Computed values

In5Te3 (space group Cmcm)
functional: r2SCAN+rVV10, for the best-conducting or the mean polarisation
remark: above a zero of ε1 at 0.77 eV that is too damped to count
lowest plasmon energy (best-conducting or mean polarization): 12.76 eV

CaO2Y2 (space group I4/mmm, No. 139)
functional: r2SCAN+rVV10, for the best-conducting or the mean polarisation
lowest plasmon energy (best-conducting or mean polarization): 2.71 eV

CoGa5Hf (space group P4/mmm, No. 123)
functional: r2SCAN, for the best-conducting or the mean polarisation
remark: above a zero of ε1 at 2.00 eV that is too damped to count
lowest plasmon energy (best-conducting or mean polarization): 15.47 eV

Co2Si3 (space group P-3m1, No. 164)
functional: r2SCAN, for the best-conducting or the mean polarisation
remark: above a zero of ε1 at 0.63 eV that is too damped to count
lowest plasmon energy (best-conducting or mean polarization): 21.74 eV

In2O2Y5 (space group Imma, No. 74), wavelength: 633, thickness: 10
functional: r2SCAN, for the best-conducting or the mean polarisation
remark: above a zero of ε1 at 0.51 eV that is too damped to count
lowest plasmon energy (best-conducting or mean polarization): 8.97 eV

HfNZr (space group P3m1, No. 156)
functional: r2SCAN, for the best-conducting or the mean polarisation
remark: above a zero of ε1 at 0.71 eV that is too damped to count
lowest plasmon energy (best-conducting or mean polarization): 16.36 eV

Pt5B2 (space group C2/c)
functional: r2SCAN, for the best-conducting or the mean polarisation
remark: above a zero of ε1 at 1.35 eV that is too damped to count
lowest plasmon energy (best-conducting or mean polarization): 23.24 eV

C3GeV6 (space group P21/m, No. 11)
functional: r2SCAN, for the best-conducting or the mean polarisation
remark: above a zero of ε1 at 1.24 eV that is too damped to count
lowest plasmon energy (best-conducting or mean polarization): 22.26 eV

Nd5Se7 (space group C2/m, No. 12)
functional: r2SCAN, for the best-conducting or the mean polarisation
lowest plasmon energy (best-conducting or mean polarization): 1.07 eV

SZr2 (space group Pnnm, No. 58)
functional: r2SCAN, for the best-conducting or the mean polarisation
remark: above a zero of ε1 at 4.15 eV that is too damped to count
lowest plasmon energy (best-conducting or mean polarization): 19.52 eV

Ag3Al4 (space group R-3m, No. 166), wavelength: 1064, thickness: 10
functional: r2SCAN, for the best-conducting or the mean polarisation
lowest plasmon energy (best-conducting or mean polarization): 11.56 eV

Cu3Au-type InZr3
functional: r2SCAN, for the best-conducting or the mean polarisation
remark: above a zero of ε1 at 0.60 eV that is too damped to count
lowest plasmon energy (best-conducting or mean polarization): 15.84 eV

Mo4N3 (space group Imm2)
functional: r2SCAN, for the best-conducting or the mean polarisation
remark: above a zero of ε1 at 1.78 eV that is too damped to count
lowest plasmon energy (best-conducting or mean polarization): 13.41 eV

Sn4TcZn (space group I4/mcm, No. 140)
functional: r2SCAN, for the best-conducting or the mean polarisation
remark: above a zero of ε1 at 0.98 eV that is too damped to count
lowest plasmon energy (best-conducting or mean polarization): 15.36 eV

TiTa2Mo (space group F-43m)
functional: r2SCAN+rVV10, for the best-conducting or the mean polarisation
remark: above a zero of ε1 at 2.03 eV that is too damped to count
lowest plasmon energy (best-conducting or mean polarization): 14.59 eV

Ir2La6O (space group P21/c, No. 14)
functional: r2SCAN, for the best-conducting or the mean polarisation
remark: above a zero of ε1 at 2.25 eV that is too damped to count
lowest plasmon energy (best-conducting or mean polarization): 11.50 eV